Simulation summary

RhPd7 (space group Fm-3m, cubic), neutral boron interstitial defect, simulation box of 32 atoms; DFT-HSE06; N(E) within ~0.4 eV of EF: 1.067 states/eV per atom
BaMg2Au (space group R3m, rhombohedral), palladium substitutional on gold, 1/8 substitution; TM; N(E) within ~0.4 eV of EF: 0.711 states/eV per atom
La2Ir4AlSn3 (space group P-4m2, tetragonal), neutral aluminum antisite on the iridium site (site 3 of 3), simulation box of 30 atoms; DFT-PBEsol; N(E) within ~0.4 eV of EF: 0.539 states/eV per atom
Zr6MnAu (space group Cmmm, orthorhombic); DFT-r2SCAN; N(E) within ~0.4 eV of EF: 0.974 states/eV per atom
TaW3Se6Te2 (space group P-6m2, hexagonal), neutral vacancy on the tungsten sublattice (next to 6 Se), simulation box of 36 atoms; DFT (LDA); N(E) within ~0.4 eV of EF: 0.527 states/eV per atom
La2Sc4Ge3O2 (space group I4/mmm, tetragonal); optPBE-vdW; N(E) within ~0.4 eV of EF: 0.588 states/eV per atom
Co4Pt5Cu (space group P4/mmm, tetragonal), iron substitutional on cobalt (site 2 of 2), with 25% iron; HSE12s (remark: doubtful: it relaxed to a cell whose proportions differ from the given one's by over 8%); N(E) within ~0.4 eV of EF: 0.287 states/eV per atom; spin polarization P close to the Fermi level: -28.89 %; M_tot per cell: 12.26 μB; largest local spin magnetic moment μ_spin: 3.617 μB
Y4PtGa3 (space group Cm, monoclinic), neutral platinum antisite on the yttrium site (next to 5 Ga and 2 Pt), simulation box of 32 atoms; DFT-HSE06; N(E) within ~0.4 eV of EF: 0.540 states/eV per atom
TaNb4TiC3 (space group Cm, monoclinic); BEEF-vdW; N(E) within ~0.4 eV of EF: 0.449 states/eV per atom
Pt2Ni3Al5 (space group P4/mmm, tetragonal), neutral vacancy on the nickel sublattice (14-fold site), simulation box of 40 atoms; DFT-PBEsol; N(E) within ~0.4 eV of EF: 0.394 states/eV per atom
Sr2Pd5P2 (space group P4/mmm, tetragonal), neutral vacancy on the strontium sublattice (12-fold site), simulation box of 36 atoms; DFT-r2SCAN; N(E) within ~0.4 eV of EF: 0.434 states/eV per atom
ordered NbW2.5Mo2.5 (space group C2/m, monoclinic), rhenium substitutional on tungsten (next to 3 Mo, 2 Nb and 3 W), with 6.67% rhenium; DFT-PBEsol; N(E) within ~0.4 eV of EF: 0.506 states/eV per atom
Ta5W3 (space group P4/mmm), neutral Ta vacancy (site 1 of 3), 32-atom cell; DFT-PBEsol; N(E) within ~0.4 eV of EF: 0.958 states/eV per atom
Nb2Mo3S7Se3 (space group Cm, monoclinic); rVV10; N(E) within ~0.4 eV of EF: 0.302 states/eV per atom
Cm3CdO4 (space group R-3m, rhombohedral), neutral Cm substitutional on cadmium, simulation box of 32 atoms; DFT-PBEsol (remark: doubtful); N(E) within ~0.4 eV of EF: 0.530 states/eV per atom; spin polarization P close to the Fermi level: -1.15 %
ScHf3Te8 (space group C2/m, monoclinic), neutral scandium antisite on the hafnium site (site 1 of 2), simulation box of 24 atoms; HSE06+D3(BJ) (remark: doubtful: a label or description may not fit the structure that was computed); N(E) within ~0.4 eV of EF: 0.280 states/eV per atom
Ca2Ag7AuP4 (space group Pm, monoclinic); DFT-PBEsol; N(E) within ~0.4 eV of EF: 0.176 states/eV per atom
VWN2 (space group P3m1), neutral W vacancy (site 1 of 3), 48-atom cell; mBEEF; N(E) within ~0.4 eV of EF: 0.381 states/eV per atom
Ti5IrGa2 (space group I4/mmm), neutral Ir-on-Ga antisite, 32-atom cell; DFT-r2SCAN; N(E) within ~0.4 eV of EF: 0.826 states/eV per atom
Mo3Ag (space group Cmmm), neutral Ag vacancy, 36-atom cell; DFT-HSE06; N(E) within ~0.4 eV of EF: 0.538 states/eV per atom
TaMo3S6Se2 (space group P-6m2, hexagonal), chlorine substitutional on selenium, 1/8 substitution; r²SCAN+D3(BJ)+SOC; N(E) within ~0.4 eV of EF: 0.132 states/eV per atom
Pd7B3 (space group P6_3mc, hexagonal), phosphorus substitutional on boron, 1/12 substitution; DFT-HSE06; N(E) within ~0.4 eV of EF: 0.257 states/eV per atom
Ba8Sr6Ir (space group R-3), La substituting for Ba (12-fold site), 1 in 16; r²SCAN+rVV10; N(E) within ~0.4 eV of EF: 1.289 states/eV per atom
SnGe8C (space group Cm, monoclinic), neutral vacancy on the germanium sublattice (site 5 of 8), simulation box of 30 atoms; DFT-PBEsol (remark: doubtful: a label or description may not fit the structure that was computed); N(E) within ~0.4 eV of EF: 0.240 states/eV per atom